DFT results

Crystal, Symmetry, System, Theory, Substitution energy [eV]
Nb4O5, No. 137, "La incorporated on the Nb sublattice (La_Nb), 1/16 substitution", PET-OMat-S (machine-learned potential), -0.46